Calculated properties

formula  symmetry  method  formation energy per atom [eV per atom]
HfBaN2  No. 129  r2SCAN+rVV10  -1.6
Sn6Cu6Li11Na  No. 156  r2SCAN+rVV10  -0.3
Nb2Hf7C8As2  No. 164  r2SCAN+rVV10  -0.9
MoNb2O8  No. 63  r2SCAN+rVV10  -2.5